| compound | symmetry | system | theory | remark | result |
|---|---|---|---|---|---|
| tetragonal MgLa2Pt3Sn4 | P-4m2, no. 115 | neutral missing Pt atom (V_{Pt}) (4-fold site), 30-atom cell | r²SCAN | - | average nearest-neighbor outward relaxation at the defect site 0.040 Å; greatest distance moved by any host atom 0.062 Å |
| TiAg2 | P6/mmm | In substituting for Ag, 1 in 18 | DFT-LDA | - | DOS near EF (about ±0.4 eV) 0.733 states/eV per atom |
| LiBi3O4At2 | Amm2 | - | r2SCAN+D3(BJ) | - | computed lowest direct band-gap energy E_dir 2.110 eV |
| monoclinic TiSi7C8 | Cm, no. 8 | neutral missing Si atom (V_{Si}) (site 2 of 7), 32-atom cell, from the pure elements | HSE | doubtful: it includes the strain energy of another functional's geometry | E_form 5.95 eV |
| orthorhombic InTeS | Cmcm, no. 63 | (100) surface plane, 7.8 Å film | HSE | - | work function 5.24 eV |
| Ca4S3 | R-3m | (11-20) surface, 9.9 Å film | r²SCAN | - | work function 2.38 eV |
| Rb2Ag4S3 | C2/m | I substituting for S (site 3 of 3), 1 in 12 | r2SCAN+rVV10 | - | substitution energy E_sub 0.49 eV |
| CaFeO3 | Pnma | (100) surface, 5.3 Å film | r2SCAN+rVV10 | - | EA 5.35 eV |
| trigonal Au7Ag2 | P-31m, no. 162 | neutral Ar interstitial (Ar_{i}), 27-atom cell, Au-rich | GGA-PBEsol | - | E_form 9.02 eV |
| ZrRh6Ge4 | P-6m2 | - | r2SCAN-L | doubtful: it includes the strain energy of another functional's geometry | heat of formation -0.59 eV per atom |
| Pt2Au2Mg3Ag | R-3m | - | MACE-MPA-0 (machine-learned potential) | - | average volume per atom 17.2 Å³/atom |
| cubic CaLaInGa | F-43m, no. 216 | - | HSE | - | computed bandgap energy 0.00 eV |
| tetragonal Sr2Cu | I4/mcm, no. 140 | substitutional Mn on the Cu site (Mn_{Cu}), 1 in 8 | optB86b-vdW | - | DOS near EF (about ±0.4 eV) 0.913 states/eV per atom; DOS spin polarization near EF -9.74 %; total spin moment ms of the cell 3.996 μB; maximum spin magnetic moment on a single atom 3.837 μB |
| monoclinic MgLa2Y | C2/m, no. 12 | - | HSE | doubtful: it includes the strain energy of another functional's geometry | heat of formation -0.06 eV per atom |
| monoclinic Sb8Te3 | C2/m, no. 12 | neutral Sb interstitial (Sb_{i}), 33-atom cell | rVV10 | - | DOS near EF (about ±0.4 eV) 0.333 states/eV per atom |
| tetragonal YZr2Pd9 | P4/mmm, no. 123 | neutral missing Pd atom (V_{Pd}) (site 2 of 4), 24-atom cell | r2SCAN+rVV10+SOC | - | DOS near EF (about ±0.4 eV) 0.137 states/eV per atom |
| orthorhombic HfSe5 | Cmcm, no. 63 | - | HSE06+D3(BJ) | - | average volume per atom 24.4 Å³/atom |
| monoclinic Mg2Zn2Se3Te | Cm, no. 8 | (010) surface plane, 10.4 Å film | HSE | - | computed lowest direct band-gap energy E_dir 3.067 eV |
| rhombohedral Sr3MoO6 | R-3, no. 148 | substitutional La on the Sr site (La_{Sr}), 1 in 12 | mBEEF | - | total spin moment ms of the cell 1 μB; maximum spin magnetic moment on a single atom 0.793 μB |
| rhombohedral BaPdZn2 | R3m, no. 160 | substitutional Ga on the Zn site (Ga_{Zn}) (site 2 of 2), 1 in 16 | GGA-PBEsol | - | substitution energy E_sub -0.29 eV |
| monoclinic WHfTe3S | Cm, no. 8 | - | rVV10 | - | average volume per atom 26.6 Å³/atom |
| monoclinic AlSCl | P2_1/m, no. 11 | substitutional Hg on the Al site (Hg_{Al}), 1 in 8 | B3LYP | - | computed maximum gap around the Fermi energy 3.079 eV; computed E_gap (HOMO-LUMO) 1.281 eV; total spin moment ms of the cell 1 μB; maximum spin magnetic moment on a single atom 0.461 μB |
| trigonal Sc3Cu3SiGe2 | P31m, no. 157 | substitutional Au on the Cu site (Au_{Cu}), 1 in 9 | vdW-DF-C09 | - | DOS near EF (about ±0.4 eV) 0.246 states/eV per atom |
| Ti6PtGe2 | P-62m | (10-10) surface, 12.4 Å film | HSE | - | computed bandgap energy 0.00 eV |